First-principles data

alpha-tin(II) oxide (space group P4/nmm), +1.5% (001) biaxial strain | PBE | calculated min. direct gap: 1.875 eV [experiment: unstrained SnO (P4/nmm): smallest direct gap 2.27 eV]
LaH2 (lanthanum dihydride) (space group Fm-3m), fixed LuH2 cell | TPSS | DOS within ~0.2 eV of E_F: 0.193 states/eV per atom | ⟨v_F⟩: 8.242 10⁵ m/s
TiV3O8 (space group P2/m), at 10 GPa | rSCAN | magnetic moment: 0.2 Bohr magnetons per atom
InAl5P6 (space group Cm) | PET-OMAD-S (machine-learned potential) | lowest optical phonon frequency at Γ (imaginary shown as negative): 62.04 cm-1